Calculations on HoAlGe in Cmcm, no. 63 with r2SCAN meta-GGA yield a width of the photon-energy range with indefinite permittivity of 0.00 eV, a CIELAB chroma of 3, a CIELAB L* of 78, an a* (+ red, − green) of 3, a CIELAB yellow-blue coordinate b* of 0.0 and a lowest plasma energy ħω_p over all polarisations of 3.45 eV.

With HSE06 hybrid DFT, we obtain for ordered Mg0.2Cd0.8Te in I-4m2, no. 119 a net spin moment of 0.00 μB/atom.